Relaxed structures from a DFT study of these cases:
- a 2-atom Mn cluster on Si(111), with one CH3 on each top Si atom
- a 3-atom Mn cluster on Si(111), with one CH3 on each top Si atom
- a 4-atom Mn cluster on Si(111), with one CH3 on each top Si atom
- a 5-atom Mn cluster on Si(111), with one CH3 on each top Si atom
- a 6-atom Mn cluster on Si(111), with one CH3 on each top Si atom

They can include metastable forms and reference structures, such as a clean host or a free molecule. Learned potentials proposed many of the starting structures, and made any amorphous part.

A slab (C9H36Mn4Si54, net moment 20 μB), relaxed in r2SCAN+rVV10 with the first 27 atoms held:
103
Lattice="11.531 0 0 -5.7655 9.9861 0 0 0 29.4" pbc="T T F"
H 1.919 1.111 2
H 5.762 1.111 2
H 9.606 1.111 2
H -0.003 4.44 2
H 3.841 4.44 2
H 7.684 4.44 2
H -1.925 7.769 2
H 1.919 7.769 2
H 5.762 7.769 2
Si 1.919 1.111 3.496
Si 5.762 1.111 3.496
Si 9.606 1.111 3.496
Si -0.003 4.44 3.496
Si 3.841 4.44 3.496
Si 7.684 4.44 3.496
Si -1.925 7.769 3.496
Si 1.919 7.769 3.496
Si 5.762 7.769 3.496
Si 3.841 0.002 4.28
Si 7.684 0.002 4.28
Si 11.528 0.002 4.28
Si 1.919 3.33 4.28
Si 5.762 3.33 4.28
Si 9.606 3.33 4.28
Si -0.003 6.659 4.28
Si 3.841 6.659 4.28
Si 7.684 6.659 4.28
Si 3.842 0.001 6.625
Si 7.687 0 6.625
Si 1.921 3.328 6.624
Si 5.765 3.328 6.625
Si 9.608 3.328 6.624
Si -0.001 6.658 6.624
Si 3.844 6.657 6.624
Si 7.685 6.658 6.624
Si -5.765 9.984 6.623
Si 0 2.216 7.404
Si 3.844 2.218 7.41
Si 7.687 2.218 7.41
Si -1.923 5.547 7.404
Si 1.922 5.547 7.404
Si 5.765 5.547 7.41
Si -3.843 8.876 7.41
Si 0 8.876 7.407
Si 3.845 8.876 7.407
Si 0.001 2.212 9.747
Si -1.925 5.546 9.748
Si 1.925 5.545 9.747
Si 3.845 2.216 9.757
Si 7.688 2.216 9.756
Si 5.766 5.545 9.757
Si -3.843 8.874 9.758
Si 0 8.875 9.752
Si 3.847 8.874 9.753
Si 1.924 1.108 10.546
Si 5.768 1.106 10.547
Si 9.611 1.106 10.545
Si 0 4.433 10.521
Si 3.844 4.435 10.545
Si 7.69 4.434 10.547
Si -1.918 7.762 10.543
Si 1.924 7.765 10.534
Si 5.768 7.763 10.548
C -0.003 4.417 12.428
C 1.928 7.755 12.439
C 1.922 1.111 12.453
C 5.767 1.104 12.453
C 9.614 1.102 12.451
C 3.837 4.441 12.452
C 7.695 4.434 12.453
C -1.906 7.754 12.451
C 5.77 7.762 12.454
H 2.531 0.295 12.846
H 6.376 0.287 12.845
H 10.217 0.279 12.839
H 0.91 0.991 12.844
H 4.755 0.984 12.844
H 8.602 0.991 12.844
H 2.324 2.048 12.844
H 6.168 2.04 12.845
H 10.026 2.034 12.845
H 0.606 3.59 12.801
H 8.299 3.612 12.842
H -1.017 4.295 12.814
H 2.822 4.338 12.842
H 6.683 4.322 12.847
H 0.404 5.344 12.837
H 4.25 5.376 12.839
H 8.106 5.367 12.844
H -1.3 6.928 12.83
H 2.541 6.934 12.82
H 6.381 6.944 12.842
H 0.919 7.62 12.836
H 4.759 7.642 12.849
H -1.488 8.683 12.843
H 2.326 8.687 12.843
H 6.174 8.697 12.845
H 4.435 3.62 12.853
H -2.915 7.642 12.853
Mn 0.42 4.419 15.748
Mn 2.489 6.212 15.849
Mn -0.098 7.102 15.953
Mn 0.97 5.756 18.088

A slab (C9H36Mn4Si54, net moment 0.5 μB), relaxed in r2SCAN+rVV10 with the first 27 atoms held:
103
Lattice="11.531 0 0 -5.7655 9.9861 0 0 0 29.4" pbc="T T F"
H 1.919 1.111 2
H 5.762 1.111 2
H 9.606 1.111 2
H -0.003 4.44 2
H 3.841 4.44 2
H 7.684 4.44 2
H -1.925 7.769 2
H 1.919 7.769 2
H 5.762 7.769 2
Si 1.919 1.111 3.496
Si 5.762 1.111 3.496
Si 9.606 1.111 3.496
Si -0.003 4.44 3.496
Si 3.841 4.44 3.496
Si 7.684 4.44 3.496
Si -1.925 7.769 3.496
Si 1.919 7.769 3.496
Si 5.762 7.769 3.496
Si 3.841 0.002 4.28
Si 7.684 0.002 4.28
Si 11.528 0.002 4.28
Si 1.919 3.33 4.28
Si 5.762 3.33 4.28
Si 9.606 3.33 4.28
Si -0.003 6.659 4.28
Si 3.841 6.659 4.28
Si 7.684 6.659 4.28
Si 7.686 0 6.624
Si -1.922 3.332 6.621
Si 1.916 3.328 6.627
Si 5.772 3.329 6.604
Si -0.008 6.654 6.628
Si 3.834 6.662 6.628
Si 7.675 6.666 6.64
Si -1.933 9.97 6.635
Si 5.767 9.982 6.638
Si 3.857 2.216 7.341
Si -0.008 2.219 7.399
Si 7.689 2.223 7.38
Si -1.932 5.55 7.403
Si 1.915 5.55 7.404
Si 5.754 5.54 7.38
Si 0.002 8.875 7.396
Si 3.842 8.884 7.406
Si -3.857 8.876 7.478
Si 0.04 2.236 9.746
Si 3.906 2.246 9.659
Si 7.694 2.234 9.719
Si 5.762 5.532 9.714
Si 0.02 8.885 9.74
Si -1.935 5.536 9.752
Si 1.914 5.559 9.752
Si 3.83 8.877 9.756
Si -3.885 8.888 9.879
Si 5.788 1.116 10.512
Si 9.616 1.127 10.506
Si 2.028 1.213 10.549
Si -0.005 4.447 10.544
Si 3.841 4.426 10.484
Si 7.669 4.44 10.533
Si -1.884 7.765 10.506
Si 5.704 7.723 10.552
Si 1.925 7.776 10.553
Mn 0.277 0.421 12.131
Mn -3.21 9.3 12.308
C 5.806 1.083 12.421
C 9.469 1.27 12.428
C 3.691 4.146 12.379
C 7.577 4.441 12.438
H 4.578 6.671 12.433
C 5.428 7.351 12.4
C -0.02 4.411 12.459
C -1.688 7.597 12.452
C 1.973 7.78 12.466
H 2.623 3.987 12.602
H -0.904 6.847 12.566
H 8.431 1.065 12.694
H 9.705 2.287 12.743
H 4.278 3.27 12.679
H 6.438 0.271 12.786
H 4.796 0.9 12.818
H 6.172 2.018 12.85
H 0.386 3.455 12.824
H 6.546 4.291 12.765
H -1.038 4.488 12.849
H 7.913 5.394 12.849
H 2.433 6.866 12.845
H 2.563 8.619 12.84
H 8.187 3.654 12.88
H 0.57 5.219 12.896
H 6.285 6.849 12.852
H 0.976 7.852 12.9
Mn 2.374 1.812 12.988
H 4 4.966 13.029
H -2.556 7.192 12.996
H 5.191 8.211 13.033
H -1.316 8.474 13.014
H 10.037 0.595 13.11
Mn 1.239 0.108 14.52
C 2.387 2.109 15.073
H 3.433 2.433 15.173
H 1.751 2.979 15.277
H 2.245 1.445 15.946

A slab (C9H36Mn4Si54, net moment 20 μB), relaxed in r2SCAN+rVV10 with the first 27 atoms held:
103
Lattice="11.531 0 0 -5.7655 9.9861 0 0 0 29.4" pbc="T T F"
H 1.919 1.111 2
H 5.762 1.111 2
H 9.606 1.111 2
H -0.003 4.44 2
H 3.841 4.44 2
H 7.684 4.44 2
H -1.925 7.769 2
H 1.919 7.769 2
H 5.762 7.769 2
Si 1.919 1.111 3.496
Si 5.762 1.111 3.496
Si 9.606 1.111 3.496
Si -0.003 4.44 3.496
Si 3.841 4.44 3.496
Si 7.684 4.44 3.496
Si -1.925 7.769 3.496
Si 1.919 7.769 3.496
Si 5.762 7.769 3.496
Si 3.841 0.002 4.28
Si 7.684 0.002 4.28
Si 11.528 0.002 4.28
Si 1.919 3.33 4.28
Si 5.762 3.33 4.28
Si 9.606 3.33 4.28
Si -0.003 6.659 4.28
Si 3.841 6.659 4.28
Si 7.684 6.659 4.28
Si 3.838 0.002 6.63
Si 7.683 0.001 6.63
Si 11.527 0.002 6.631
Si 1.915 3.332 6.629
Si 5.76 3.331 6.63
Si 9.606 3.331 6.63
Si -0.006 6.657 6.63
Si 3.839 6.658 6.631
Si 7.683 6.659 6.631
Si -0.004 2.221 7.413
Si 3.836 2.223 7.409
Si 7.683 2.222 7.407
Si -1.928 5.549 7.416
Si 1.916 5.55 7.414
Si 5.76 5.549 7.414
Si -3.848 8.878 7.413
Si -0.006 8.876 7.407
Si 3.839 8.878 7.411
Si -0.001 2.224 9.765
Si 3.835 2.226 9.759
Si 7.689 2.227 9.758
Si 1.917 5.549 9.766
Si 5.761 5.549 9.766
Si -1.926 5.551 9.77
Si -3.845 8.88 9.766
Si -0.005 8.873 9.757
Si 3.842 8.879 9.762
Si 5.762 1.112 10.518
Si 9.607 1.113 10.544
Si 1.918 7.77 10.547
Si 5.763 7.769 10.548
Si 1.918 1.112 10.557
Si -0.005 4.441 10.558
Si 3.839 4.442 10.557
Si 7.682 4.441 10.557
Si -1.926 7.771 10.558
C 5.733 1.115 12.43
C 1.915 1.11 12.464
C 9.601 1.109 12.452
C -0.013 4.434 12.464
C 3.824 4.446 12.463
C 7.669 4.427 12.464
C -1.929 7.766 12.465
C 1.898 7.776 12.455
C 5.753 7.769 12.454
H 6.334 0.301 12.845
H 10.211 0.288 12.838
H 4.702 0.999 12.775
H 8.588 0.983 12.845
H 6.126 2.06 12.817
H -1.031 4.332 12.847
H 2.806 4.346 12.843
H 6.651 4.317 12.844
H 0.88 7.654 12.831
H 4.733 7.664 12.833
H 2.501 0.278 12.859
H 0.899 1.013 12.852
H 2.338 2.034 12.863
H 10.003 2.041 12.854
H 0.576 3.604 12.858
H 4.412 3.62 12.869
H 8.263 3.598 12.856
H 0.403 5.36 12.865
H 4.239 5.375 12.859
H 8.078 5.354 12.871
H -1.34 6.934 12.855
H 6.343 6.946 12.859
H 2.504 6.965 12.863
H -2.945 7.667 12.851
H -1.507 8.69 12.867
H 2.284 8.719 12.853
H 6.161 8.701 12.852
Mn 5.363 1.293 15.436
Mn 3.79 9.142 15.619
Mn 8.057 1.423 16.039
Mn 1.07 9.028 16.036

A slab (C9H36Mn4Si54, net moment 20 μB), relaxed in r2SCAN+rVV10 with the first 27 atoms held:
103
Lattice="11.531 0 0 -5.7655 9.9861 0 0 0 29.4" pbc="T T F"
H 1.919 1.111 2
H 5.762 1.111 2
H 9.606 1.111 2
H -0.003 4.44 2
H 3.841 4.44 2
H 7.684 4.44 2
H -1.925 7.769 2
H 1.919 7.769 2
H 5.762 7.769 2
Si 1.919 1.111 3.496
Si 5.762 1.111 3.496
Si 9.606 1.111 3.496
Si -0.003 4.44 3.496
Si 3.841 4.44 3.496
Si 7.684 4.44 3.496
Si -1.925 7.769 3.496
Si 1.919 7.769 3.496
Si 5.762 7.769 3.496
Si 3.841 0.002 4.28
Si 7.684 0.002 4.28
Si 11.528 0.002 4.28
Si 1.919 3.33 4.28
Si 5.762 3.33 4.28
Si 9.606 3.33 4.28
Si -0.003 6.659 4.28
Si 3.841 6.659 4.28
Si 7.684 6.659 4.28
Si 3.842 0.003 6.629
Si 7.682 0.002 6.627
Si 11.527 0.003 6.629
Si 1.918 3.33 6.63
Si 5.761 3.329 6.628
Si 9.605 3.329 6.629
Si -0.003 6.659 6.629
Si 3.839 6.66 6.628
Si 7.683 6.659 6.628
Si -0.004 2.221 7.414
Si 3.839 2.221 7.416
Si 7.683 2.22 7.411
Si -1.926 5.549 7.41
Si 1.919 5.549 7.413
Si 5.76 5.549 7.407
Si -3.846 8.88 7.408
Si -0.003 8.878 7.413
Si 3.838 8.88 7.41
Si -0.003 2.22 9.765
Si 3.84 2.22 9.768
Si 7.684 2.217 9.761
Si -1.923 5.55 9.758
Si 5.761 5.543 9.755
Si 1.921 5.551 9.764
Si -3.842 8.882 9.757
Si 0 8.88 9.763
Si 3.837 8.882 9.759
Si -0.002 4.441 10.547
Si 7.685 4.438 10.54
Si -1.923 7.769 10.545
Si 5.763 7.767 10.522
Si 1.918 1.111 10.558
Si 5.762 1.111 10.557
Si 9.606 1.113 10.557
Si 3.841 4.439 10.557
Si 1.92 7.769 10.557
C 7.661 4.436 12.446
C 5.754 7.786 12.434
C 1.906 1.105 12.465
C 5.755 1.106 12.463
C 9.591 1.119 12.464
C -0.021 4.446 12.455
C 3.84 4.44 12.464
C -1.928 7.768 12.452
C 1.922 7.767 12.463
H 0.889 1.005 12.85
H 4.739 0.999 12.848
H 8.573 1.012 12.845
H -1.045 4.342 12.824
H 6.64 4.318 12.818
H -1.318 6.952 12.846
H 6.375 6.984 12.844
H -2.941 7.638 12.843
H 4.736 7.666 12.812
H -1.53 8.705 12.847
H 6.145 8.742 12.795
H 2.497 0.277 12.861
H 6.35 0.279 12.856
H 10.187 0.301 12.872
H 2.322 2.033 12.863
H 6.168 2.034 12.862
H 9.997 2.054 12.857
H 0.565 3.622 12.865
H 4.429 3.609 12.857
H 8.258 3.616 12.85
H 2.824 4.342 12.853
H 0.385 5.378 12.852
H 4.262 5.365 12.861
H 8.054 5.371 12.854
H 2.515 6.938 12.855
H 0.908 7.666 12.856
H 2.341 8.694 12.858
Mn 5.923 8.052 15.517
Mn -1.955 4.923 15.726
Mn 6.879 5.478 15.864
Mn -2.922 7.5 15.889

A slab (C9H36Mn4Si54, net moment 20 μB), relaxed in r2SCAN+rVV10 with the first 27 atoms held:
103
Lattice="11.531 0 0 -5.7655 9.9861 0 0 0 29.4" pbc="T T F"
H 1.919 1.111 2
H 5.762 1.111 2
H 9.606 1.111 2
H -0.003 4.44 2
H 3.841 4.44 2
H 7.684 4.44 2
H -1.925 7.769 2
H 1.919 7.769 2
H 5.762 7.769 2
Si 1.919 1.111 3.496
Si 5.762 1.111 3.496
Si 9.606 1.111 3.496
Si -0.003 4.44 3.496
Si 3.841 4.44 3.496
Si 7.684 4.44 3.496
Si -1.925 7.769 3.496
Si 1.919 7.769 3.496
Si 5.762 7.769 3.496
Si 3.841 0.002 4.28
Si 7.684 0.002 4.28
Si 11.528 0.002 4.28
Si 1.919 3.33 4.28
Si 5.762 3.33 4.28
Si 9.606 3.33 4.28
Si -0.003 6.659 4.28
Si 3.841 6.659 4.28
Si 7.684 6.659 4.28
Si 3.84 0.001 6.628
Si 7.684 0.001 6.63
Si 11.528 0 6.628
Si 1.918 3.331 6.628
Si 5.763 3.33 6.629
Si 9.605 3.33 6.628
Si -0.004 6.659 6.629
Si 3.841 6.659 6.629
Si 7.685 6.658 6.628
Si -0.004 2.22 7.408
Si 3.84 2.221 7.408
Si 7.684 2.22 7.413
Si -1.925 5.549 7.413
Si 5.764 5.55 7.411
Si 1.919 5.55 7.41
Si -3.847 8.876 7.41
Si -0.003 8.878 7.412
Si 3.84 8.878 7.414
Si -0.005 2.218 9.757
Si 3.841 2.221 9.757
Si 7.687 2.222 9.764
Si -1.926 5.55 9.764
Si 1.919 5.552 9.759
Si 5.766 5.551 9.761
Si -3.847 8.875 9.76
Si -0.003 8.878 9.763
Si 3.841 8.878 9.764
Si 1.918 1.109 10.538
Si 5.763 1.113 10.545
Si -0.002 4.438 10.541
Si 3.843 4.441 10.54
Si 9.607 1.11 10.555
Si 7.685 4.44 10.556
Si -1.924 7.769 10.554
Si 1.918 7.77 10.553
Si 5.763 7.769 10.555
C 1.906 1.1 12.445
C 0.008 4.437 12.45
C 3.842 4.439 12.447
C 5.743 1.117 12.454
C 9.606 1.109 12.462
C 7.685 4.437 12.462
C -1.93 7.769 12.46
C 1.913 7.77 12.459
C 5.76 7.764 12.462
H 2.496 0.264 12.831
H 0.89 0.994 12.83
H 4.716 1.024 12.818
H 0.632 3.627 12.837
H 4.455 3.626 12.841
H 2.829 4.299 12.835
H 0.405 5.383 12.829
H 4.23 5.378 12.845
H -2.944 7.654 12.849
H 6.32 0.285 12.862
H 10.198 0.28 12.854
H 8.591 1.008 12.852
H 2.324 2.023 12.856
H 6.156 2.045 12.855
H 10.026 2.037 12.857
H 8.286 3.613 12.853
H -0.997 4.311 12.857
H 6.672 4.327 12.854
H 8.097 5.368 12.856
H 2.517 6.95 12.854
H 6.354 6.935 12.853
H -1.325 6.953 12.859
H 0.9 7.655 12.85
H 4.745 7.661 12.851
H -1.527 8.704 12.856
H 2.319 8.703 12.854
H 6.178 8.691 12.859
Mn 3.752 0.758 15.576
Mn 1.55 4.955 15.56
Mn 1.465 2.235 16.013
Mn 3.824 3.48 16.034

A slab (C9H36Mn4Si54), relaxed in r2SCAN+rVV10 with the first 27 atoms held:
103
Lattice="11.531 0 0 -5.7655 9.9861 0 0 0 29.4" pbc="T T F"
H 1.919 1.111 2
H 5.762 1.111 2
H 9.606 1.111 2
H -0.003 4.44 2
H 3.841 4.44 2
H 7.684 4.44 2
H -1.925 7.769 2
H 1.919 7.769 2
H 5.762 7.769 2
Si 1.919 1.111 3.496
Si 5.762 1.111 3.496
Si 9.606 1.111 3.496
Si -0.003 4.44 3.496
Si 3.841 4.44 3.496
Si 7.684 4.44 3.496
Si -1.925 7.769 3.496
Si 1.919 7.769 3.496
Si 5.762 7.769 3.496
Si 3.841 0.002 4.28
Si 7.684 0.002 4.28
Si 11.528 0.002 4.28
Si 1.919 3.33 4.28
Si 5.762 3.33 4.28
Si 9.606 3.33 4.28
Si -0.003 6.659 4.28
Si 3.841 6.659 4.28
Si 7.684 6.659 4.28
Si 0.014 0.001 6.618
Si 3.84 0.004 6.633
Si 7.666 0.011 6.62
Si 1.928 3.317 6.602
Si 5.759 3.318 6.634
Si 9.576 3.337 6.644
Si 7.686 6.649 6.638
Si -0.016 6.66 6.643
Si 3.845 6.651 6.63
Si 3.839 8.896 7.344
Si -0.009 2.236 7.358
Si 3.833 2.218 7.422
Si 1.911 5.527 7.37
Si 5.764 5.537 7.416
Si -3.838 8.864 7.421
Si -0.009 8.882 7.428
Si 7.667 2.207 7.461
Si -1.93 5.553 7.474
Si 0.065 2.303 9.689
Si 1.955 5.466 9.708
Si 3.966 8.98 9.66
Si 3.836 2.176 9.752
Si 7.61 2.155 9.819
Si 5.741 5.523 9.762
Si -3.886 8.896 9.773
Si 0.233 9.099 9.754
Si -2.001 5.561 9.863
Si 1.905 1.136 10.527
Si 9.699 1.248 10.497
Si 3.837 4.369 10.539
Si 2.254 7.62 10.477
Si 5.744 7.758 10.534
Si 7.64 4.381 10.604
Si -0.027 4.425 10.67
Mn 0.032 6.882 10.716
Si -2.196 7.741 10.878
Mn 5.653 1.263 11.005
Mn 1.997 9.885 11.174
Mn -0.614 9.113 12.161
C 1.855 1.094 12.423
C 9.635 1.222 12.426
C 3.882 4.495 12.43
C 5.464 7.805 12.416
C 7.594 4.308 12.508
C 0.051 4.209 12.567
H 4.39 7.726 12.598
Si 1.377 7.859 12.612
H 3.76 5.535 12.733
H 2.65 0.45 12.799
H 0.909 0.695 12.784
H 9.457 2.241 12.769
H 7.054 3.412 12.825
H 4.842 4.145 12.811
C -2.702 7.592 12.751
H 8.839 0.605 12.886
H 10.564 0.855 12.858
H 1.99 2.084 12.859
H -0.173 3.188 12.874
H 3.099 3.906 12.907
H 8.602 4.249 12.925
H 1.053 4.461 12.916
H 7.098 5.173 12.947
H 5.955 6.983 12.938
H 5.805 8.743 12.855
H -2.709 6.542 13.043
H -3.675 8.032 12.954
C 5.141 1.069 13.148
H 4.426 1.894 13.143
H -0.641 4.893 13.063
H -1.996 8.062 13.462
H 6.064 1.403 13.63
H 4.705 0.359 13.881
H 2.187 6.134 14.265
C 2.101 7.222 14.251
H 3.083 7.645 14.471
H 1.424 7.51 15.059

A slab (C9H36Mn4Si54, net moment 8 μB), relaxed in PBEsol with the first 27 atoms held:
103
Lattice="11.531 0 0 -5.7655 9.9861 0 0 0 29.4" pbc="T T F"
H 1.919 1.111 2
H 5.762 1.111 2
H 9.606 1.111 2
H -0.003 4.44 2
H 3.841 4.44 2
H 7.684 4.44 2
H -1.925 7.769 2
H 1.919 7.769 2
H 5.762 7.769 2
Si 1.919 1.111 3.496
Si 5.762 1.111 3.496
Si 9.606 1.111 3.496
Si -0.003 4.44 3.496
Si 3.841 4.44 3.496
Si 7.684 4.44 3.496
Si -1.925 7.769 3.496
Si 1.919 7.769 3.496
Si 5.762 7.769 3.496
Si 3.841 0.002 4.28
Si 7.684 0.002 4.28
Si 11.528 0.002 4.28
Si 1.919 3.33 4.28
Si 5.762 3.33 4.28
Si 9.606 3.33 4.28
Si -0.003 6.659 4.28
Si 3.841 6.659 4.28
Si 7.684 6.659 4.28
Si 3.839 0 6.625
Si 7.685 0.001 6.626
Si 11.528 0.001 6.625
Si -1.923 3.33 6.625
Si 1.918 3.332 6.622
Si 5.764 3.333 6.625
Si -0.004 6.656 6.625
Si 3.84 6.66 6.625
Si 7.684 6.659 6.626
Si 0 2.22 7.404
Si 3.841 2.222 7.399
Si 7.685 2.221 7.403
Si -1.926 5.548 7.409
Si 1.919 5.549 7.405
Si 5.762 5.552 7.408
Si -3.848 8.877 7.409
Si -0.004 8.876 7.403
Si 3.841 8.878 7.407
Si -0.002 2.225 9.75
Si 3.823 2.233 9.746
Si 7.695 2.228 9.75
Si -0.006 8.868 9.75
Si -1.925 5.549 9.756
Si 1.915 5.552 9.751
Si 5.764 5.552 9.756
Si -3.849 8.876 9.757
Si 3.844 8.877 9.754
Si 1.915 1.109 10.543
Si 5.755 1.118 10.487
Si 9.613 1.11 10.536
Si -0.003 4.441 10.547
Si 3.839 4.449 10.542
Si -1.929 7.767 10.55
Si 1.922 7.769 10.541
Si 7.683 4.443 10.55
Si 5.761 7.769 10.553
C 1.942 1.11 12.449
C 5.775 1.093 12.42
C 9.644 1.124 12.439
C 3.838 4.442 12.447
C 1.916 7.744 12.447
C -0.003 4.434 12.451
C 7.669 4.435 12.455
C -1.93 7.746 12.454
C 5.759 7.776 12.458
H 6.421 0.236 12.71
H 2.581 0.298 12.831
H 10.312 0.342 12.836
H 4.751 0.941 12.805
H 6.2 2.046 12.791
H 2.328 2.066 12.836
H 9.993 2.097 12.819
H 0.635 3.626 12.841
H 4.491 3.648 12.84
H -1.02 4.281 12.844
H 2.824 4.276 12.841
H 6.643 4.312 12.839
H 4.202 5.403 12.845
H -1.31 6.921 12.839
H 2.538 6.919 12.832
H -2.951 7.611 12.842
H 0.893 7.604 12.835
H 6.157 8.727 12.847
H 8.643 0.936 12.871
H 0.932 0.962 12.862
H 8.281 3.616 12.866
H 0.375 5.389 12.85
H 8.062 5.382 12.855
H 6.382 6.96 12.857
H 4.738 7.653 12.858
H -1.53 8.681 12.879
H 2.317 8.68 12.88
Mn 6.338 0.805 14.871
Mn 8.533 1.029 15.624
Mn 1.5 8.777 15.591
Mn 3.893 8.892 16.118

A slab (C9H36Mn4Si54, net moment 8 μB), relaxed in rev-vdW-DF2 with the first 27 atoms held:
103
Lattice="11.531 0 0 -5.7655 9.9861 0 0 0 29.4" pbc="T T F"
H 1.919 1.111 2
H 5.762 1.111 2
H 9.606 1.111 2
H -0.003 4.44 2
H 3.841 4.44 2
H 7.684 4.44 2
H -1.925 7.769 2
H 1.919 7.769 2
H 5.762 7.769 2
Si 1.919 1.111 3.496
Si 5.762 1.111 3.496
Si 9.606 1.111 3.496
Si -0.003 4.44 3.496
Si 3.841 4.44 3.496
Si 7.684 4.44 3.496
Si -1.925 7.769 3.496
Si 1.919 7.769 3.496
Si 5.762 7.769 3.496
Si 3.841 0.002 4.28
Si 7.684 0.002 4.28
Si 11.528 0.002 4.28
Si 1.919 3.33 4.28
Si 5.762 3.33 4.28
Si 9.606 3.33 4.28
Si -0.003 6.659 4.28
Si 3.841 6.659 4.28
Si 7.684 6.659 4.28
Si 3.839 0.002 6.636
Si 7.684 0.002 6.636
Si 11.529 0.002 6.636
Si -1.924 3.331 6.636
Si 1.919 3.33 6.634
Si 5.762 3.332 6.636
Si -0.004 6.657 6.636
Si 3.84 6.659 6.636
Si 7.684 6.659 6.637
Si -0.001 2.221 7.427
Si 3.84 2.221 7.428
Si 7.684 2.222 7.425
Si -1.926 5.549 7.432
Si 1.919 5.548 7.427
Si 5.762 5.55 7.431
Si -3.847 8.878 7.431
Si -0.004 8.877 7.425
Si 3.841 8.878 7.426
Si 0 2.224 9.783
Si 3.833 2.225 9.785
Si 7.687 2.225 9.78
Si -1.925 5.549 9.79
Si 1.917 5.548 9.784
Si 5.763 5.55 9.789
Si -3.847 8.877 9.789
Si -0.006 8.873 9.781
Si 3.843 8.877 9.781
Si 1.917 1.11 10.585
Si 5.761 1.113 10.556
Si 9.609 1.112 10.566
Si -0.004 4.44 10.586
Si 3.84 4.444 10.584
Si 7.683 4.441 10.587
Si -1.926 7.768 10.586
Si 1.92 7.768 10.57
Si 5.762 7.769 10.584
C 1.925 1.109 12.502
C 5.768 1.104 12.482
C 9.613 1.119 12.481
C -0.004 4.436 12.502
C 3.839 4.442 12.501
C 7.676 4.436 12.503
C -1.924 7.764 12.502
C 1.916 7.759 12.486
C 5.756 7.776 12.5
H 6.409 0.282 12.843
H 2.549 0.292 12.891
H 10.253 0.321 12.883
H 0.91 0.978 12.904
H 4.751 0.954 12.875
H 8.598 0.96 12.877
H 2.322 2.057 12.894
H 6.163 2.055 12.871
H 9.981 2.08 12.87
H 0.62 3.621 12.895
H 4.471 3.633 12.894
H 8.293 3.618 12.904
H -1.022 4.302 12.896
H 2.822 4.299 12.895
H 6.656 4.309 12.892
H 0.389 5.383 12.9
H 4.223 5.393 12.897
H 8.071 5.381 12.901
H -1.304 6.947 12.896
H 2.542 6.943 12.878
H 6.375 6.961 12.902
H -2.942 7.636 12.896
H 0.897 7.622 12.876
H 4.735 7.651 12.894
H -1.525 8.708 12.902
H 2.313 8.704 12.891
H 6.15 8.725 12.891
Mn 6.466 0.678 15.523
Mn 8.858 0.862 15.795
Mn 1.825 8.544 15.791
Mn 4.301 8.682 16.038

A slab (C9H36Mn4Si54, net moment 20 μB), relaxed in PBEsol with the first 27 atoms held:
103
Lattice="11.531 0 0 -5.7655 9.9861 0 0 0 29.4" pbc="T T F"
H 1.919 1.111 2
H 5.762 1.111 2
H 9.606 1.111 2
H -0.003 4.44 2
H 3.841 4.44 2
H 7.684 4.44 2
H -1.925 7.769 2
H 1.919 7.769 2
H 5.762 7.769 2
Si 1.919 1.111 3.496
Si 5.762 1.111 3.496
Si 9.606 1.111 3.496
Si -0.003 4.44 3.496
Si 3.841 4.44 3.496
Si 7.684 4.44 3.496
Si -1.925 7.769 3.496
Si 1.919 7.769 3.496
Si 5.762 7.769 3.496
Si 3.841 0.002 4.28
Si 7.684 0.002 4.28
Si 11.528 0.002 4.28
Si 1.919 3.33 4.28
Si 5.762 3.33 4.28
Si 9.606 3.33 4.28
Si -0.003 6.659 4.28
Si 3.841 6.659 4.28
Si 7.684 6.659 4.28
Si 3.84 0.002 6.625
Si 7.684 0.001 6.625
Si 11.528 0.001 6.625
Si 1.919 3.33 6.625
Si 5.761 3.33 6.625
Si 9.606 3.33 6.625
Si -0.003 6.66 6.625
Si 3.84 6.661 6.625
Si 7.684 6.66 6.625
Si -0.003 2.22 7.406
Si 3.84 2.22 7.407
Si 7.683 2.22 7.404
Si -1.925 5.55 7.403
Si 1.919 5.55 7.404
Si 5.761 5.55 7.404
Si -3.847 8.878 7.407
Si -0.004 8.878 7.408
Si 3.84 8.879 7.408
Si 5.758 5.552 9.75
Si -0.003 2.218 9.753
Si 3.84 2.221 9.754
Si 7.683 2.218 9.75
Si -1.926 5.551 9.75
Si 1.921 5.552 9.751
Si -3.848 8.879 9.755
Si -0.003 8.879 9.755
Si 3.84 8.879 9.757
Si 1.919 1.111 10.544
Si 5.762 1.111 10.543
Si 9.605 1.113 10.543
Si -0.002 4.44 10.53
Si 3.84 4.44 10.542
Si 7.681 4.44 10.527
Si -1.926 7.768 10.542
Si 1.918 7.769 10.544
Si 5.762 7.769 10.544
C 1.918 1.113 12.449
C 5.765 1.111 12.449
C 0.007 4.446 12.44
C 3.843 4.442 12.447
C 7.678 4.439 12.433
C -1.932 7.765 12.45
C 1.917 7.767 12.45
C 5.762 7.769 12.45
C 9.601 1.118 12.45
H 2.563 0.312 12.843
H 6.408 0.307 12.84
H 10.244 0.318 12.85
H 0.901 0.956 12.842
H 4.748 0.955 12.844
H 8.582 0.962 12.839
H 2.29 2.073 12.841
H 6.14 2.069 12.843
H 9.97 2.079 12.845
H 0.653 3.643 12.831
H 4.492 3.643 12.839
H 8.327 3.639 12.828
H -1.01 4.294 12.844
H 2.828 4.279 12.843
H 6.663 4.283 12.832
H 0.383 5.409 12.822
H 4.211 5.403 12.839
H 8.056 5.396 12.831
H -1.297 6.955 12.847
H 2.558 6.963 12.842
H 6.409 6.969 12.845
H -2.953 7.612 12.835
H 0.899 7.613 12.843
H 4.746 7.61 12.842
H 2.292 8.725 12.844
H 6.132 8.729 12.842
H -1.556 8.719 12.85
Mn 8.839 3.261 15.784
Mn -0.433 4.656 15.759
Mn -2.77 5.917 15.77
Mn -1.957 4.622 17.945
